Simulation summary

- YSc5AlN7 (Cm), neutral Sc vacancy (site 2 of 5), 28-atom cell, from the pure elements: r²SCAN formation energy 10.25 eV
- rhombohedral LaSrAsS (R3m, #160), neutral interstitial S, 28-atom cell, μi = μi(pure element): HSE (remark: doubtful: it includes the strain energy of another functional's geometry) formation energy 0.56 eV
- tetragonal Bi5GaBa2 (I4mm, #107), neutral Ba vacancy, 32-atom cell, μi = μi(pure element): LDA (remark: doubtful: it includes the strain energy of another functional's geometry) formation energy 3.23 eV
- tetragonal Ga4Zn3Sr2Si (P-4m2, #115), neutral interstitial Si, 30-atom cell, μi = μi(pure element): optPBE-vdW (remark: doubtful: it includes the strain energy of another functional's geometry) formation energy 2.71 eV
- monoclinic SnInAu (Cm, #8), neutral Au vacancy (site 1 of 4), 36-atom cell, μi = μi(pure element): r²SCAN formation energy 1.07 eV
- monoclinic Al2GaIn3P6 (Pm, #6), neutral P vacancy (site 6 of 6), 24-atom cell, μi = μi(pure element): LDA (remark: doubtful: it includes the strain energy of another functional's geometry) formation energy 3.63 eV
- LaAlGe (P63/mmc), neutral La vacancy (site 2 of 2), 48-atom cell, from the pure elements: PET-OMAD-S (machine-learned potential) formation energy 2.60 eV
- trigonal Zn4SSe3 (P3m1, #156), neutral Zn-on-S antisite, 32-atom cell, μi = μi(pure element): GGA-PBEsol formation energy 4.36 eV
- monoclinic CuY2Mg2 (C2/c, #15), neutral Cu-on-Y antisite, 30-atom cell, μi = μi(pure element): GGA-PBEsol formation energy 1.04 eV
- AgBi3O4Br2 (Amm2), neutral Br vacancy (20-fold site), 30-atom cell, from the pure elements: HSE (remark: doubtful: it includes the strain energy of another functional's geometry) formation energy 3.06 eV
- hexagonal Hf4GeC2S (P-6m2, #187), neutral interstitial Hf, 32-atom cell, μi = μi(pure element): HSE (remark: doubtful: it includes the strain energy of another functional's geometry) formation energy 2.77 eV
- hexagonal Al2Pd3Y (P63/mmc, #194), neutral Al vacancy, 36-atom cell, μi = μi(pure element): r²SCAN (remark: doubtful) formation energy 2.35 eV
- MgZn7S5Se3 (Cm), neutral Zn vacancy (site 1 of 7), 32-atom cell, from the pure elements: HSE (remark: doubtful: it includes the strain energy of another functional's geometry) formation energy 4.56 eV
- monoclinic ZrHg3S2Cl6 (P21/c, #14), neutral Zr vacancy, 48-atom cell, μi = μi(pure element): MACE-MPA-0 (machine-learned potential) (remark: doubtful: the cell, or its vacuum, may be too small for this result) formation energy 10.50 eV
- triclinic Ba6PN2 (P-1, #2), neutral Ba vacancy (next to 2 N and 1 P), 36-atom cell, μi = μi(pure element): MACE-MPA-0 (machine-learned potential) (remark: doubtful: it relaxed to a cell whose proportions differ from the given one's by over 8%) formation energy 0.96 eV
- rhombohedral In2CdGeO6 (R3, #146), neutral In-on-Ge antisite, 40-atom cell, μi = μi(pure element): GGA-PBEsol formation energy 2.47 eV
- tetragonal Pd14MnMg (P4/mmm, #123), neutral Pd vacancy (site 1 of 5), 32-atom cell, μi = μi(pure element): GGA-PBEsol formation energy 1.55 eV
- rhombohedral SnY2N (R-3m, #166), neutral N vacancy, 28-atom cell, μi = μi(pure element): vdW-DF-cx (remark: doubtful: it includes the strain energy of another functional's geometry) formation energy 5.09 eV
- In5AlP5As (Pm), neutral Al-on-In antisite (site 5 of 5), 24-atom cell, from the pure elements: HSE (remark: doubtful: it includes the strain energy of another functional's geometry) formation energy -0.66 eV
- trigonal Al4SrBaO8 (P-31m, #162), neutral O vacancy (4-fold site), 42-atom cell, μi = μi(pure element): HSE formation energy 6.40 eV
- RuCu2Al3 (P4/mmm), neutral Al vacancy (8-fold site), 24-atom cell, from the pure elements: GGA-PBEsol formation energy 1.51 eV
- triclinic Ti3Zr4N7 (P-1, #2), neutral Zr vacancy (site 1 of 2), 28-atom cell, μi = μi(pure element): MS1 (remark: doubtful: it includes the strain energy of another functional's geometry) formation energy 2.54 eV
- tetragonal AlRh2Mg2 (P4/mbm, #127), neutral Mg vacancy, 40-atom cell, μi = μi(pure element): HSE (remark: doubtful: it includes the strain energy of another functional's geometry) formation energy 2.58 eV
- trigonal Al2Co8MoNb (P3m1, #156), neutral Mo-on-Al antisite (next to 3 Al, 12 Co and 1 Mo), 36-atom cell, μi = μi(pure element): r²SCAN formation energy 0.55 eV
- cubic TlLiCs2Cl6 (Fm-3m, #225), neutral Cs vacancy, 30-atom cell, μi = μi(pure element): GGA-PBEsol (remark: doubtful) formation energy 5.67 eV
- monoclinic Pd6Sr2BSi (C2/m, #12), neutral Sr vacancy, 30-atom cell, μi = μi(pure element): r²SCAN formation energy 3.50 eV
- monoclinic ZnTlCl3 (C2/m, #12), neutral Zn vacancy, 30-atom cell, μi = μi(pure element): HSE (remark: doubtful: it includes the strain energy of another functional's geometry) formation energy 5.19 eV
- Hf2TiSe2Te4, neutral Hf vacancy in a sheet, 27-atom cell, from the pure elements: PET-MAD-S 1.6 (machine-learned potential) formation energy 5.39 eV
- monoclinic Mo2SSeTe2 (Pm, #6), neutral S-on-Mo antisite (next to 1 S, 1 Se and 4 Te), 36-atom cell, μi = μi(pure element): HSE (remark: doubtful: it includes the strain energy of another functional's geometry) formation energy 5.08 eV
- Cd5HgS4Se2 (P3m1), neutral Se interstitial, 36-atom cell, from the pure elements: r²SCAN formation energy 1.40 eV
- tetragonal In4CuPd15 (P4/mmm, #123), neutral Pd vacancy (site 5 of 6), 40-atom cell, μi = μi(pure element): PET-MAD-S 1.6 (machine-learned potential) formation energy 1.26 eV
- monoclinic In6Pd6Ca (C2/m, #12), neutral In-on-Pd antisite (site 1 of 2), 26-atom cell, μi = μi(pure element): r²SCAN formation energy 0.69 eV